First-principles data

MgZnPtO₄ in Imma | r2SCAN+D3(BJ)-ATM | electron effective mass m*: 0.47 m₀
CaCrMnP₂ in I-4m2 | hybrid DFT (HSE06) (remark: doubtful: it relaxed to a cell whose proportions differ from the given one's by over 8%) | minimum optical phonon frequency ω_min at the Γ point (imaginary modes negative): 123.8 1/cm